First-principles data

uncovered (110) face of molybdenum, Si atom (bonded to N and 3 C) of intact adsorbed SiMe3(NEt2), 0.89 nm⁻² coverage
functional: r²SCAN on r²SCAN+rVV10 geometries
remark: the hole is probably overscreened in this small cell
Bader charge of Si (with the core hole, counting its charge): 2.02 e
adsorbate's gain of Bader electrons with the core hole (which overstates the charge transfer): 0.43

interstitial carbon in the asymmetric Σ17 (1 -5 5)/(-7 -1 1) boundary with 61.9° misorientation in fluorite-structured CoSi2, rank 2 among 107 sites, lowest MLIP energy first, solute density 0.99 nm⁻²
functional: r²SCAN
remark: may depend on the cell's size
shortest C-Si distance: 1.85 Å
Voronoi volume of the C solute: 10.1 Å³

gas-phase conversion of BBr3 to BBr2Cl via protonolysis by HCl with release of HBr
functional: ωB97M-V//ωB97X-D3(BJ)
reaction enthalpy at 298 K: -12.1 kJ/mol
Gibbs energy of reaction at 100 °C and 1 bar: -15.7 kJ/mol
Gibbs energy of reaction at 200 °C and 1 bar: -16.7 kJ/mol
Gibbs energy of reaction at 300 °C and 1 bar: -17.7 kJ/mol
Gibbs energy of reaction at 400 °C and 1 bar: -18.7 kJ/mol

amorphous indium gallium zinc oxide with an atomic ratio of In:Ga:Zn = 4:2:3, O atom (bonded to 2 In, 1 Ga and 1 Zn at 1.90 to 2.17 Å), melt-quench model no. 1, without defects
functional: LAK on r²SCAN geometries
remark: such values missed their lab check; a learned potential made the glass
quadrupole coupling C_Q of ¹⁷O: 1.62 MHz

the gas-phase dissociation BHEt⁺ → BEt + H⁺
functional: ωB97M-V//ωB97X-D3(BJ)
remark: not checked against measurements
dissociation energy at 0 K: 9.84 eV

freestanding (011)-oriented Hf0.5Zr0.5O2 thin film 8 cation layers thick, cut from the ferroelectric orthorhombic Pca2_1 phase, polar axis: c, ordering: alternate Hf and Zr planes, adsorbate loading per face: 2 H2O per 37 Å²
functional: PBEsol on r²SCAN+rVV10 geometries
remark: not checked against measurements
energy of the crystal that it was cut from relative to the bulk monoclinic (P21/c) phase: 55.2 meV per cation

Br2 on unpassivated TiN(100), coverage 0.86 per nm², reacted: split into 2 × Br (on Ti), 1 Br-Br bond opened
functional: r²SCAN+rVV10
shortest bond from adsorbate Br to surface Ti: 2.50 Å

As in place of one Pt atom 4.6 Å below the Pt(111) surface
functional: BEEF-vdW on rescaled rev-vdW-DF2 geometries
remark: the same calculation in rev-vdW-DF2 missed its lab check on pure metals
substitution energy (As taken from gaseous AsH3 minus 3/2 H2, Pt returned to solid Pt): -0.86 eV

gas-phase reaction Mo(N(CH3)2)4 → Mo(N(CH3)2)3(CH3N) + CH3
functional: ωB97M(2)//PBE0-D3(BJ)
remark: not checked against measurements
reaction enthalpy at 298 K: 178.4 kJ/mol

O vacancy with added F near the interface of SiO2 on the polar faces of 4H-SiC, 0.9 Å into the a-SiO2 from interface 1, (0001) Si face of 4H-SiC in contact with SiO2
functional: HSE06
remark: one site in one model
net spin moment (charge state 0): 1 μB
length of the F atom's shortest bond, to Si (charge state 0): 1.597 Å
intrinsic atomic orbital (IAO) charge of the F atom (charge state 0): -0.52 e
largest Hirshfeld spin of one atom, on Si (charge state 0): 0.28 μB

RuAl in Pm-3m, #221, free-standing 0.75 nm thick (100) film, 5-atomic-layer slab, Al termination on both surfaces, 300 K, current ∥ [011]
functional: RPBE on rescaled r²SCAN geometries
remark: not checked against measurements
ballistic conductance per width (Fermi level shifted by -0.2 eV): 5.92 G₀/nm
ballistic conductance per width (Fermi level shifted by -0.1 eV): 5.08 G₀/nm
ballistic conductance per width (Fermi level shifted by +0.1 eV): 4.24 G₀/nm
ballistic conductance per width (Fermi level shifted by +0.2 eV): 3.96 G₀/nm

t-Hf0.5Zr0.5O2 (space group P42/nmc) co-doped with 12.5% Y and 6.25% Ti on cation sites plus 3.12% compensating V_O per O site, zero pressure, one Hf13Zr13Y4Ti2O62 SQS
functional: LDA
remark: the same calculation in r2SCAN+rVV10 missed its lab check; the tetragonal cell is distorted, and is tetragonal only on average
energy relative to the polar Pca21 phase: -28.9 meV per formula unit

gaseous HfH2Cl, name: chlorodihydridohafnium
functional: ωB97M-V without VV10//ωB97X-D3(BJ)
remark: not checked against measurements
mean static electronic polarizability: 9.85 Å³

0.25 ML O(fcc)/Ir(111)-(2×2), Cl atom (bonded to Zr, and to Ir of the surface; one of 2 alike) of intact adsorbed ZrCl4, 0.98 nm⁻² coverage
functional: r²SCAN ΔSCF on r²SCAN+rVV10 geometries
remark: not checked against measurements
core-level Cl 2p3/2 binding-energy shift (relative to Cl bonded to Zr in gaseous ZrCl4, after adding the adsorbate-free surface's work function): -2.07 eV
initial-state part of the Cl 2p3/2 shift (relative to Cl bonded to Zr in gaseous ZrCl4, after adding the adsorbate-free surface's work function): 0.48 eV
final-state (screening) part of the Cl 2p3/2 shift (relative to Cl bonded to Zr in gaseous ZrCl4, after adding the adsorbate-free surface's work function): -2.55 eV

amorphous indium gallium zinc oxide with an atomic ratio of In:Ga:Zn = 3:1:1, O atom (bonded to 3 In and 1 Zn; 3.99 Å from the defect) at interstitial H (charge +1; as a hydroxyl; nearest metals In at 2.6 Å, In at 2.6 Å, In at 2.8 Å, In at 2.9 Å and In at 3.1 Å)
functional: HSE06 on r²SCAN geometries
remark: such values missed their lab check; a learned potential made the glass
quadrupole coupling C_Q of ¹⁷O: 3.25 MHz

gaseous RhCl2, name: rhodium dichloride
functional: B2GP-PLYP-D3(BJ)//ωB97X-D3(BJ)
remark: the doublet is spin-contaminated, so the true gap may differ much
electronic energy of the doublet relative to the quartet: 0.36 eV

4H-SiC, molybdenum interstitial defect (Mo(i)), spin magnetic moments of 3 and 2 μB in charge states +3 and +2, respectively
functional: HISS
remark: the spin is unsure; such barriers missed their lab check, and real ones can be far lower
classical capture barrier from the configuration-coordinate curves (hole capture at charge +2): 0.04 eV
Marcus capture barrier (hole capture at charge +2): 0.04 eV

hydroxylated (0001) surface of α-Al2O3 with a bridging OH density of 15.3 nm⁻², reaction O-H* + Mo(NtBu)2(NMe2)2 → O-Mo(NtBu)2(NMe2)* + HNMe2 (first ligand exchange), 1.37 nm² simulation cell
functional: RPBE//r²SCAN+rVV10
remark: not checked against measurements; includes a rearrangement after desorption; other bonds change too
desorption energy of the gaseous product: -1.71 eV

amorphous In-Ga oxide (In:Ga = 1:2), O atom (bonded to 3 Ga; to 1 In and 2 Ga without the defect; 2.35 Å from the defect) at an O vacancy holding one H (charge +1; as H on metal; the missing O was bonded to 4 Ga; nearest metals Ga at 1.8 Å, Ga at 2.0 Å, Ga at 2.2 Å, Ga at 2.2 Å and Ga at 3.3 Å)
functional: r²SCAN
remark: such values missed their lab check; a learned potential made the glass
quadrupole coupling C_Q of ¹⁷O: -3.43 MHz
field-gradient asymmetry η: 0.80

Ru adatom on a pseudomorphic monolayer of Ir on Ru(0001)
functional: PBEsol
remark: the same calculation in r2SCAN+rVV10 missed its lab check on metal adatoms; functionals disagree on its spin; the added element's arrangement is assumed
adsorption energy from the free atom (negative if bound): -5.659 eV

amorphous MoO3 with 4.1 OH per nm² (a model of molybdenum's native oxide), reaction O-H* + HfCl4 → O-HfCl3* + HCl at a full inhibitor layer of acetic acid (bound by AcOH + OH* → C2H3O2* + H2O; 4.1 per nm²), less one molecule per cell,, 1.46 nm² cell, gas at 10 Pa
functional: transition-state theory on HSE06-D3(BJ)//r²SCAN+rVV10
remark: not checked against measurements; a structure isn't fully relaxed; from a constrained structure, not a true saddle; one patch of a glass that a learned potential made; the reference layer relaxed to a lower form; the true top may be higher; with estimated vibrations
Arrhenius activation energy of the reaction from the adsorbed state (250 °C): 0.36 eV
log10 of the rate constant of the reaction from the adsorbed state in s⁻¹ (250 °C): 9.6
log10 of the reaction probability per collision (250 °C): 0.0

CCCO(ads) on Rh(211)
functional: r²SCAN+rVV10//rev-vdW-DF2
remark: the same calculation in rev-vdW-DF2 missed its lab check; the slab's lower magnetic state isn't used
formation energy (against CH4(g), H2O(g) and H2(g)): 4.17 eV

adatom of silicon on the (010)-oriented surface of CrB-type LuSi terminated by lutetium atoms, bulk-truncated surface, most stable termination
functional: RPBE
remark: not checked against measurements; this ideal face wouldn't be stable in equilibrium
effective formation energy (against the bulk, stoichiometric crystal at 300 °C): -0.45 eV

defective α-AlF3(01-12) surface with one AlF3 added as an ad-unit, ligand transfer F* + HBr → Br* + HF, which hands Br to the added Al atom (originally bonded to 5 F), in-plane supercell area: 1.92 nm2
functional: ωB97M-V//r²SCAN+rVV10
remark: not checked against measurements
adsorption energy before reaction (negative if bound): -0.84 eV
reaction energy (from the separated reactants to the separated products): 0.32 eV
reaction energy (from the separated reactants to the adsorbed products, before desorption): 0.09 eV
desorption energy of the gaseous product: 0.22 eV

reaction Ti(C6H6)* → Ti(cyclo[CCHCHCHCHCH])* + H* on Si-terminated C54-TiSi2(111)
functional: r²SCAN+rVV10//rev-vdW-DF2
remark: this method puts whole depositions too far uphill
reaction energy (each species adsorbed separately): 0.53 eV

Al3Lu in Pm-3m, #221, aluminum vacancy (V(Al))
functional: PBEsol
remark: the same calculation in r2SCAN missed its lab check on diffusion in compounds
migration barrier: 0.90 eV
activation energy of diffusion, formation plus migration (stoichiometric crystal at 300 °C): 2.26 eV

protolytic equilibrium [Zn(SO4)(H2O)5] ⇌ [Zn(SO4)(OH)(H2O)4]⁻ + H⁺ in aqueous medium, ligand, in any protonation state: sulfate
functional: r²SCAN-D4/SMD//B3LYP-D4 with 12 explicit outer waters
remark: the same calculation in ωB97M-V/SMD missed its lab check; the method's mean absolute error on like measurements is 2.6 log units
pKa at 25 °C: 6.1

gas-phase reaction TiEt(NMe2)3 → TiH(NMe2)3 + C2H4
functional: r²SCAN-D4//PBE0-D3(BJ)
remark: not checked against measurements
activation enthalpy at 298 K (one step): 152.3 kJ/mol

the Σ7 (321)[-111] symmetric tilt grain boundary in fcc Al
functional: PBEsol
remark: the same calculation in r2SCAN missed its lab check
grain boundary energy: 0.542 J/m²

V_O + 2 F near the a-Al2O3/a-InGaZnO4 interface, a-InGaZnO4 side of interface 1, d = 6.4 Å
functional: r²SCAN
remark: one site in one model; the defect moves or rebonds away from this site; a lower structure may be missing; not checked against measurements
binding energy (positive if bound) relative to 2 separate atoms of interstitial F 6.3 Å into the amorphous InGaZnO4 (Fermi level at the VBM of amorphous InGaZnO4): -0.94 eV
binding energy (positive if bound) relative to 2 separate atoms of interstitial F 6.3 Å into the amorphous InGaZnO4 (Fermi level at mid-gap of amorphous InGaZnO4): 0.61 eV

single Mn atom on freestanding pristine monolayer HfSe2 in the 1T phase, where the adatom comes to rest
functional: r²SCAN+rVV10
remark: this method missed its lab check
distance from the sheet's mid-plane: 2.29 Å

gas-phase reaction TiCl3(NHMe) → TiHCl3 + HN=CH2
functional: PBE0-D3(BJ)
remark: not checked against measurements
reaction enthalpy at 298 K: 251.0 kJ/mol
reaction entropy at 298 K and 1 bar: 152 J/(mol K)